Simulation summary

We ran DFT-LDA on the Sn2PbSi (010) surface (P21/m) (thickness t = 4.4 Å) and found that its calculated band-gap energy is 0.00 eV.

We ran DFT (PBEsol) on a neutral Rb vacancy in Rb4TiSe4 (P-43m) (36-atom host supercell) and found that its average nearest-neighbor outward relaxation at the defect site is -0.006 angstrom and its largest displacement magnitude among host-lattice atoms is 0.342 angstrom.

When the (100) surface of TiTa (Cmmm) (8.1 Å film) is calculated with EAM (force field), the E_surf is 1.94 J/m^2.

We ran r2SCAN meta-GGA on the In3P2As (100) surface (Imm2) (thickness t = 6.3 Å) and found that its E_surf is 0.71 J/m^2.

When a neutral N vacancy in TaNbN (P3m1) (27-atom host supercell) is calculated with DFT (PBEsol), the density of states within about 0.4 eV of the Fermi energy is 0.484 states/eV per atom.

When Si incorporated on the P sublattice in Ga2Al2N3P (P3m1) (site fraction 1/4) is calculated with DFT-LDA (remark: doubtful: it includes the strain energy of another functional's geometry), the substitutional energy is 1.49 eV.

We ran DFT (PBEsol) on AgAu (P63/mmc) and found that its density of states within about 0.4 eV of the Fermi energy is 0.272 states/eV per atom, its ω_max(Γ) of the simulation cell is 184.3 cm⁻¹ and its mixing enthalpy (reference states: Au and Ag, both in space group P63/mmc) is -38.97 meV/atom.

When the cuprite copper(I) oxide (111) surface (thickness t = 9.9 Å) is calculated with PBE+U, the E_surf is 0.84 J/m^2.

When the (010) facet of nickel diantimonide (NiSb2) (Pnnm) (thickness t = 9.5 Å) is calculated with DFT-LDA, the work function φ is 4.75 eV.

We ran DFT (PBE) on the (110) surface of B2 CoFe (Pm-3m) (7.9 Å film) and found that its work function φ is 4.87 eV.

We ran DFT (PBE) on a neutral Ge vacancy (6-fold site) in Ge2SiN4 (R3m) (28-atom host supercell) and found that its average nearest-neighbor outward relaxation at the defect site is 0.121 angstrom and its largest displacement magnitude among host-lattice atoms is 0.157 angstrom.

We ran GFN1-xTB (tight binding) on InGa4As4P (I-4) and found that its transverse elastic wave velocity in the polycrystal is 2.402 km/s and its Debye temperature derived from elastic moduli is 277.3 K.

When a two-dimensional crystal of MgGeSi2O6 (R3) (number of layers: 2) is calculated with HSE06@PBE, the calculated band-gap energy is 3.32 eV.

We ran HSE06@PBE on the (010) facet of HZO (HfZrO4) (P21/m) (thickness t = 5.4 Å) and found that its calculated band-gap energy is 4.92 eV.

We ran r2SCAN meta-GGA on BaSrZr2O6 (Cmmm) and found that its heat of formation is -3.58 eV atom⁻¹.

When the L11 NiCu (11-20) surface (thickness t = 7.4 Å) is calculated with DFT-LDA, the density of states within about 0.2 eV of the Fermi energy is 1.208 states/eV per atom.